Calculated properties

formula & case & functional & remark & result \\
\hline
h-boron nitride & Rh-on-B substitution & r2SCAN+rVV10 & this charge state isn't settled & rhodium Bader net charge at a total defect charge of -2 0.50 e \\
Rh(111) with one atom added on the surface & added Rh atom (originally bonded to 3 Rh) carrying 2 Cl and 2 CO, 1.55 nm² surface cell & r2SCAN+rVV10 & its electronic state is in doubt; r2SCAN+rVV10's magnetism here may be an artefact & Bader charge on Rh 0.44 e; Q_Bader(ligands, total) -1.44 e; displacement of the Rh atom toward the vacuum 0.18 Å; shortest bond length between the Rh atom and the surface 2.48 Å; Nb(Rh–surface), remaining 3 \\
zinc-blende silicon carbide & Rh-on-Si substitution & r²SCAN & - & rhodium Bader net charge at a total defect charge of +1 0.61 e \\